First-principles data

Formula, Symmetry, Case, Functional, Maximum power factor divided by relaxation time at 300 K with a Seebeck coefficient magnitude of at least 100 μV/K [×10¹⁰ W/(m K² s)]
pyrochlore Lu2Ti2O7, Fd-3m, electrons, HSE06 + spin-orbit coupling, 6.9